InGaZnO4 in a low-density amorphous state at 5.53 g/cm³, O atom (bonded to 2 In and 1 Zn; 2.67 Å from the defect) at an O vacancy holding one H (charge +1; as H on metal; the missing O was bonded to 1 In and 2 Ga; nearest metals Ga at 1.8 Å, Ga at 1.8 Å, In at 2.2 Å, Zn at 3.4 Å and In at 3.4 Å) by LAK on r2SCAN geometries (remark: such values missed their lab check; a learned potential made the glass) -> C_Q (e²qQ/h) of ¹⁷O -4.57 MHz
am-Ga2O3, O atom (bonded to 3 Ga; 3.91 Å from the defect) at an O vacancy (charge +2; the missing O was bonded to 4 Ga; nearest metals Ga at 2.1 Å, Ga at 2.2 Å, Ga at 2.3 Å, Ga at 2.4 Å and Ga at 3.3 Å) by HSE06 on r2SCAN geometries (remark: such values missed their lab check; a learned potential made the glass) -> C_Q (e²qQ/h) of ¹⁷O 6.06 MHz
amorphous Ga-Zn oxide (Ga:Zn = 1:2), O atom (neighbours Ga at 1.87 Å (which has 4 O), Zn at 1.97 Å (4 O), Zn at 2.02 Å (4 O), Zn at 2.05 Å (4 O); 3.07 Å from the defect) at an O vacancy holding one H (charge +1; as H on metal; the missing O was bonded to 4 Zn; nearest metals Zn at 1.8 Å, Zn at 2.0 Å, Zn at 2.5 Å, Zn at 3.0 Å and Ga at 3.0 Å) by LAK on r2SCAN geometries (remark: such values missed their lab check; a learned potential made the glass) -> C_Q (e²qQ/h) of ¹⁷O 1.88 MHz, electric-field-gradient (EFG) asymmetry η 0.29
amorphous In-Ga-Zn oxide (In:Ga:Zn = 2:1:1), O atom (bonded to 2 In and 1 Ga; 2.55 Å from the defect) at an O vacancy holding one H (charge -1; as H on metal; the missing O was bonded to 2 In and 1 Ga; nearest metals Ga at 1.5 Å, In at 1.7 Å, In at 2.3 Å, Ga at 3.8 Å and In at 3.9 Å) by LAK on r2SCAN geometries (remark: such values missed their lab check; a learned potential made the glass; metals trap two of the electrons, and in HSE06 such forms are almost never as stable as charge +1) -> C_Q (e²qQ/h) of ¹⁷O 5.23 MHz